Crystal & Symmetry & Functional & Remark & Orientationally averaged effective hole mass (harmonic average) [m_0] \\
\hline
cubic Al$_4$PN$_3$ & P-43m & HSE06 & - & 0.590 \\
tetragonal SrPbN$_2$ & I-42d & r2SCAN & - & 0.569 \\
monoclinic BaPbS$_2$ & Pm & PBEsol+D3 & doubtful & 0.227 \\
triclinic BiSb$_3$P$_4$Se$_4$ & P1 & TASK & doubtful & 0.381 \\
tetragonal ordered In$_{0.4}$Ga$_{0.2}$Al$_{0.4}$P & I-4m2 & HLE17 & - & 0.315 \\
rhombohedral zinc silicon nitride & R-3m & GLLB-SC & - & 0.710 \\
trigonal In$_5$AlP$_6$ & P3m1 & LDA & - & 0.200 \\
orthorhombic Cs$_4$SnPbSb$_4$ & I222 & rev-vdW-DF2 & doubtful: the gap is so narrow that the bands may be inverted & 0.690 \\